First-principles data

## Heusler AlRu2Ti
rev-vdW-DF2 results
remark: doubtful
density of states within about 0.4 eV of the Fermi level: 0.720 states/eV per atom

## AlScInN3 in P3m1, neutral H interstitial, 24-atom cell, from the pure elements
PET-OMat-S (machine-learned potential) results
formation energy: 1.57 eV